crystal & symmetry & system & theory & remark & result \\
\hline
BaRuIrAs2 & I-4m2 & - & PET-OMAD-S (machine-learned potential) & - & shear modulus (Hill average) 41.22 GPa; Young's modulus (Hill average) 106.1 GPa; elastic constant C11 175.0 GPa; elastic constant C12 66.01 GPa; elastic constant C13 55.31 GPa; elastic constant C33 90.14 GPa \\
Ti$_{3}$Zn$_{2}$Cd & Cmmm & - & SOGGA & - & formation energy -0.12 eV/atom \\
NaLi$_{3}$Te$_{2}$ & P-4m2 & - & PBEsol & - & elastic Debye temperature 230.6 K \\
AlTe & Fm-3m & -1.5% strain applied along the [001] axis & LDA & - & lowest optical phonon at the zone centre (negative if imaginary) 141.1 cm⁻¹ \\
zinc-blende GaSb & F-43m & -1% biaxial strain in the (001) plane & HSE06 & - & volume 28.5 Å³/atom \\
Ta$_{4}$Nb$_{3}$W & P4/mmm & - & PET-OMat-S (machine-learned potential) & - & volume 18.0 Å³/atom \\
Ga$_{3}$Al$_{2}$P$_{4}$Bi & R3m & - & PBEsol & without LO-TO splitting & highest zone-center phonon frequency 430 cm-1 \\
ZrSn$_{3}$S$_{8}$ & R-3m & - & PET-MAD-S 1.6 (machine-learned potential) & - & elastic constant C44 23.91 GPa; Poisson's ratio (Hill average) 0.245; longitudinal speed of sound in a polycrystal 4.433 km/s; transverse speed of sound in a polycrystal 2.576 km/s; elastic Debye temperature 295.6 K \\